First-principles data

Formula, System, Functional, Remark, Initial-state O 1s core-level binding energy shift relative to the O average in the defect-free film [eV], "O 1s binding energy shift without final-state effects, relative to the same atom in the absence of the defect [eV]"
amorphous InGaZnO₄, "O atom (bonded to 3 In and 1 Ga; to 2 In and 1 Ga without the defect; 3.05 Å from the defect) at an O vacancy holding one H (charge -1; as H on metal; the missing O was bonded to 3 In; nearest metals In at 1.9 Å, In at 2.0 Å, In at 2.2 Å, Zn at 3.0 Å and In at 3.1 Å)", r²SCAN, "not checked against measurements; a learned potential made the glass; it may ionize in a larger cell; metals trap two of the electrons, and in HSE06 such forms are almost never as stable as charge +1; without the cell's charged background, about 0.2 eV higher per unit of positive charge; with the core hole its sign may differ", 0.20, 0.00